At the HSE06 on r2SCAN geometries level, a Zn atom (bonded to 4 O; 3.79 Å from the defect) at an O vacancy (charge +2; the missing O was bonded to 2 In and 1 Ga; nearest metals In at 2.2 Å, Ga at 2.3 Å, In at 2.6 Å, In at 3.0 Å and Ga at 3.4 Å) in amorphous oxide with a metal composition of In:Ga:Zn = 3:2:1 (remark: such values missed their lab check; a learned potential made the glass) shows a quadrupole coupling C_Q of ⁶⁷Zn of 21.4 MHz.